Computed values

Within r²SCAN on HSE06 geometries, a Sc–C defect pair (Sc<sub>Hf</sub>–C<sub>O</sub>) in monoclinic HfO<sub>2</sub> (charge +1, spin 1, on the O site with 3 Hf at a mean 2.08 Å, about C1 symmetry, nucleus: Sc with 6 O at 2.06 to 2.19 Å and 1 C at 2.31 Å, part of the defect, 2.31 Å from the atom with the most spin) (remark: not checked against measurements; the ground state is unsure) is found to have a quadrupole coupling eQVzz/h of ⁴⁵Sc of 16.1 MHz. Within r²SCAN on HSE06 geometries, a Ti–Sc defect pair (Ti<sub>Mg</sub>–Sc<sub>Mg</sub>) in MgO (charge +1, spin 1, about C2v symmetry, nucleus: Sc with 6 O at 2.10 to 2.13 Å, part of the defect, 2.88 Å from the atom with the most spin) (remark: not checked against measurements) is found to have a quadrupole coupling eQVzz/h of ⁴⁵Sc of -2.79 MHz. Within HSE06 hybrid DFT, a Zn–Sc defect pair (Zn<sub>Ga</sub>–Sc<sub>Ga</sub>) in GaN (charge 0, spin 1/2, about Cs symmetry, nucleus: Sc with 4 N at 2.06 Å, part of the defect, 5.05 Å from the atom with the most spin) (remark: not checked against measurements) is found to have a quadrupole coupling eQVzz/h of ⁴⁵Sc of -4.95 MHz and a field-gradient asymmetry η of 0.52. Ca on Al's site next to Sc on Al's site in wurtzite AlN [P63mc] (charge 0, spin 1/2, about C1 symmetry, nucleus: Sc with 5 N at 2.01 to 2.88 Å, part of the defect, 4.0 Å from the atom with the most spin) was studied in DD-PBE0 on HSE06 geometries (remark: not checked against measurements), where its quadrupole coupling eQVzz/h of ⁴⁵Sc equals -9.72 MHz. Within r²SCAN on HSE06 geometries, a Sc–C defect pair (Sc<sub>Zr</sub>–C<sub>O</sub>) in monoclinic ZrO<sub>2</sub> (charge +1, spin 1, on the O site with 3 Zr at a mean 2.09 Å, about C1 symmetry, nucleus: Sc with 6 O at 2.03 to 2.22 Å and 1 C at 2.37 Å, part of the defect, 2.37 Å from the atom with the most spin) (remark: not checked against measurements; the sign means little, as η is near 1) is found to have a quadrupole coupling eQVzz/h of ⁴⁵Sc of 15.4 MHz. A H–Sc defect pair (H<sub>i</sub>–Sc<sub>Hf</sub>) in ordered Hf<sub>0.5</sub>Zr<sub>0.5</sub>O<sub>2</sub> [Pc] (polar orthorhombic phase, Hf and Zr in alternate (001) planes, charge -1, spin 1/2, about C1 symmetry, nucleus: Sc with 7 O at 2.10 to 2.32 Å and 1 H at 2.36 Å, part of the defect, 3.77 Å from the atom with the most spin) was studied in HSE06 hybrid DFT (remark: not checked against measurements; this charge is never the stable one), where its quadrupole coupling eQVzz/h of ⁴⁵Sc equals -7.97 MHz and its field-gradient asymmetry η equals 0.88.